[DFT-r2SCAN] CoPt3O6 (space group Cmmm, orthorhombic), at 4 GPa (remark: not the ground state): largest spin moment on one atom = 2.659 μB
[DFT-PBEsol] CeZrPd2Sb2 (space group C2/m, monoclinic), +1.5% uniaxial strain parallel to [11-20]: largest spin moment on one atom = 0.709 μB, energy relative to the unstrained cell = 1.868 meV/atom, uniaxial stress, positive in tension = 1.903 GPa
[HISS] Ruddlesden-Popper Sr3Fe2O6, +4.5% shear, axes [001] and [110] (remark: not the ground state): largest spin moment on one atom = 4.068 μB
[DFT-r2SCAN] InFeB2O6 (space group R-3, rhombohedral), -2% uniaxial strain parallel to [11-20] (remark: not the ground state): largest spin moment on one atom = 4.122 μB, energy relative to the unstrained cell = 3.333 meV/atom, uniaxial stress, positive in tension = -5.463 GPa
[WC] VGaF6 (space group R-3, rhombohedral), in the NiGaF6 lattice: largest spin moment on one atom = 1.819 μB
[vdW-DF-cx] MgVBr4 (space group P2/m, monoclinic): largest spin moment on one atom = 2.616 μB
[HSEsol] WTi2S5Te (space group P3m1): largest spin moment on one atom = 0.442 μB
[DFT-r2SCAN] Ag2FeBr4 (space group Cmmm): largest spin moment on one atom = 3.643 μB